First-principles data

GGA-PBEsol gives NaGaSe2 (space group I-42d) a V/N of 26.3 A^3/atom.

HSE predicts that Sc$_4$SSe$_5$ (space group C2/m) has a mean density of states in a window of roughly ±0.4 eV centred on E$_F$ of 0.028 states/eV per atom.

r²SCAN0 predicts that HfTi2S6 (space group C2/m) has a calculated E$_{gap}$ of 1.80 eV.

MACE-MPA-0 (machine-learned potential) predicts that W$_3$CrTa$_4$N$_4$ (space group I4mm) has an arithmetic mean of the Voigt and Reuss shear moduli of 107.5 GPa, a Hill Young's modulus E$_H$ of 289.3 GPa, a Γ-point frequency of the computational cell's topmost phonon branch of 426.7 cm^-1, a ΔH$_{mix}$ relative to TaCrN (P4/nmm) and TaWN (P4/nmm) of -5.798 meV/atom, a Poisson's ratio from the Hill-averaged bulk and shear moduli of 0.345 and a longitudinal acoustic velocity (polycrystalline average) of 5.355 km/s.

r²SCAN predicts that a (010) slab of ZnSnO$_2$ (space group Pm) (d$_{slab}$ = 11.9 Å) has a mean distance to the closest neighbouring atom of 1.992 Å, a z$_{max}$ − z$_{min}$ of the slab's atomic positions of 10.44 Å and a shortest interatomic distance of 1.883 Å.

WC gives the (101) surface of Nb8Ru (space group I4/mmm) (12.3 Å film) a mean density of states in a window of roughly ±0.2 eV centred on E$_F$ of 0.946 states/eV per atom.

PET-OMat-S (machine-learned potential) gives NiZnLaGe$_2$ (space group I-4m2) a V/N of 18.5 A^3/atom.

HSE gives GaLuO$_3$ (space group R-3c) a V/N of 10.8 A^3/atom.

GGA-PBEsol predicts that a (010) slab of Ni$_2$Pt (space group Cmcm) (d$_{slab}$ = 11.0 Å) has a surface energy σ of 2.31 J m-2.

r²SCAN+rVV10 gives a neutral H interstitial in RuAgBi2O6 (space group R3) (30-atom cell) a M$_{tot}$ per cell of 8 μB and a largest local magnetic moment (spin contribution) of 1.577 μB.

GGA-PBEsol predicts that Pt substituting for Ti in Tl2InTiCl6 (space group R-3) (1 in 4) (remark: doubtful) has a M$_{tot}$ per cell of 1.908 μB.

rev-vdW-DF2 predicts that LiO$_2$Cl (space group P4$_2$/ncm) has an orientationally averaged effective hole mass (harmonic average) of 4.563 m0.

r²SCAN+D3(BJ) predicts that the point defect $\mathrm{Bi_{S}}$ in GeS$_2$ (space group P4$_2$/nmc) (1 of 16 replaced) has a substitution energy E$_{sub}$ of 1.64 eV.

r²SCAN predicts that Bi$_2$Ba$_2$S$_5$ (space group C2/m) has a CBM effective mass of 0.37 m0.

HSE predicts that a (010) slab of CoBaO$_3$ (space group Cmcm) (d$_{slab}$ = 9.6 Å) has a largest local magnetic moment (spin contribution) of 2.169 μB.

r²SCAN gives a (100) slab of PtMg$_2$SrGe (space group I4mm) (d$_{slab}$ = 4.4 Å) a mean distance to the closest neighbouring atom of 2.601 Å, a z$_{max}$ − z$_{min}$ of the slab's atomic positions of 3.284 Å and a shortest interatomic distance of 2.393 Å.

PET-OMat-S+D3(BJ) (machine-learned potential) gives a neutral Se interstitial in In7GaSe4S4 (space group P1) (32-atom cell, from the pure elements) a defect formation enthalpy ΔH$_f$ of 1.25 eV.

r²SCAN predicts that Mo$_4$C$_3$ (space group R3m) has a V/N of 11.2 A^3/atom.

GGA-PBEsol predicts that SnZnCa$_2$ (space group P4/mmm) has a mean density of states in a window of roughly ±0.4 eV centred on E$_F$ of 0.433 states/eV per atom.

r²SCAN predicts that the (010) surface of InGa3PSb3 (space group P1) (6.4 Å film) has a calculated direct gap E$_g$,dir of 0.564 eV.

GGA-PBEsol gives the neutral point defect $\mathrm{Va_{Bi}}$ (11-fold site) in Bi$_3$Pt$_2$Mg$_8$ (space group Cmmm) (calculated in a cell of 26 atoms) a mean density of states in a window of roughly ±0.4 eV centred on E$_F$ of 0.346 states/eV per atom.

WC gives a thin (001)-oriented layer of MnSnAgTe$_3$ (roughly 9 angstroms thick, using the ordered phase's crystallographic axes) a magnetization M of 0.67 μB per atom.

GGA-PBEsol predicts that a (0001) slab of Ru$_3$Cr (space group P6$_3$/mmc) (d$_{slab}$ = 4.2 Å) has a mean distance to the closest neighbouring atom of 2.403 Å, a z$_{max}$ − z$_{min}$ of the slab's atomic positions of 1.957 Å and a shortest interatomic distance of 2.403 Å.

r²SCAN gives the point defect $\mathrm{Cd_{Ge}}$ in Fe$_{13}$Ge$_3$ (space group Pm-3m) (1 of 6 replaced) a mean density of states in a window of roughly ±0.4 eV centred on E$_F$ of 0.606 states/eV per atom, a spin polarization near E$_F$ of -42.70 %, a M$_{tot}$ per cell of 67.69 μB and a largest local magnetic moment (spin contribution) of 2.861 μB.

r²SCAN predicts that the point defect $\mathrm{Ru_{Zn}}$ (site 5 of 8) in ZnS (space group P3m1) (1 of 24 replaced) has a calculated maximum gap around the Fermi energy of 0.525 eV and a calculated HOMO-LUMO energy gap ΔE$_{HL}$ of 0.000 eV. When undoped ZnS (zinc blende, F-43m) is measured, the band gap is 3.68 eV (direct, bulk).

HISS predicts that a (11-20) slab of PdSrF$_6$ (space group R-3m) (d$_{slab}$ = 3.6 Å) has a calculated E$_{gap}$ of 5.55 eV.

DFT-LDA predicts that the neutral point defect $\mathrm{Va_{Ga}}$ (site 4 of 7) in AlGa$_7$TeSe$_7$ (space group P3m1) (calculated in a cell of 48 atoms) (remark: doubtful) has a M$_{tot}$ per cell of 0.000 μB and a largest local magnetic moment (spin contribution) of 0.000 μB.

vdW-DF-cx gives the point defect $\mathrm{Na_{K}}$ in TcK$_2$F$_6$ (space group P-3) (1 of 6 replaced) (remark: doubtful: it includes the strain energy of another functional's geometry) a substitution energy E$_{sub}$ of 0.86 eV.

r²SCAN predicts that the (110) surface of NiFe (space group I41/amd) (9.9 Å film) has a work function of 4.07 eV.

HSE predicts that a (110) slab of Sn$_2$ZnSr (space group P2$_1$/m) (d$_{slab}$ = 9.8 Å) (remark: doubtful: it includes the strain energy of another functional's geometry) has a surface energy σ of 0.54 J m-2.

BEEF-vdW gives the point defect $\mathrm{Ir_{Cu}}$ in Cu$_3$N (space group Pm-3m) (1 of 24 replaced) a substitution energy E$_{sub}$ of 1.73 eV.

GGA-PBEsol predicts that the (11-20) surface of InGaF6 (space group R-3) (12.9 Å film) has an ionization potential (IP) of 9.73 eV.